{"formula": "an O vacancy with added N near the interface of amorphous SiO2 on amorphous InGaZnO4", "case": "0.3 Å into the amorphous SiO2 from interface 1", "xc": "HISS", "remark": "one site in one model; shallow levels aren't counted; the passivant doesn't stay bonded at the defect; a nearby site is lower; a lower state of another sort isn't counted; includes a wider rearrangement of the stack; its depth differs with its charge", "stable charge state at the VBM of amorphous InGaZnO4 [e]": 4, "stable charge state at the CBM of amorphous InGaZnO4 [e]": -1}
{"formula": "O vacancy with added N near the amorphous Al2O3/amorphous InGaZnO4 interface", "case": "0.7 angstroms inside the InGaZnO4 (amorphous) from interface 2", "xc": "HSE", "remark": "one site in one model; shallow levels aren't counted; includes a wider rearrangement of the stack", "stable charge state at the VBM of amorphous InGaZnO4 [e]": 3, "stable charge state at the CBM of amorphous InGaZnO4 [e]": -1}